PET-OMat-S (machine-learned potential) run on CaPdNiP2 (I-4m2) (remark: without LO-TO splitting) finished: highest zone-center phonon = 380 cm⁻¹
HSE06+D3(BJ) run on HfSn3SSe7 (P3m1) (remark: without LO-TO splitting) finished: highest zone-center phonon = 333 cm⁻¹
PBEsol run on BaScO2F (P4/mmm) (remark: without LO-TO splitting) finished: highest zone-center phonon = 503 cm⁻¹
PBEsol run on TiCo2Ga (Fm-3m) (remark: without LO-TO splitting) finished: highest zone-center phonon = 270 cm⁻¹
PET-MAD-S 1.6 (machine-learned potential) run on Mo2NbSb (P4_2/mmc) (remark: without LO-TO splitting) finished: highest zone-center phonon = 288 cm⁻¹
MACE-MPA-0 (machine-learned potential) run on Mg6NiPtPd4 (I4/mmm), uniaxial strain ∥ [001]: +1.6%, transverse dimensions constant (remark: doubtful: it relaxed to a cell whose proportions differ from the given one's by over 8%; without LO-TO splitting) finished: highest zone-center phonon = 273 cm⁻¹
AM05 run on Ag3VTe4 (P-43m), (110)-plane biaxial strain: +2% (remark: without LO-TO splitting) finished: highest zone-center phonon = 261 cm⁻¹
r2SCAN+D3(BJ) run on Ba2SnS4 (Ama2) (remark: without LO-TO splitting) finished: highest zone-center phonon = 351 cm⁻¹